Calculated properties

At the r²SCAN level, an O atom (bonded to 1 Ga and 2 Zn at 1.83 to 2.04 Å) in amorphous InGaZnO4 of low density (5.24 g/cm³) (defect-free, quenched sample 6) (remark: such values missed their lab check; a learned potential made the glass; the sign means little, as η is near 1) shows a ¹⁷O quadrupolar coupling constant C_Q of 4.44 MHz and a quadrupole asymmetry parameter η of 0.96.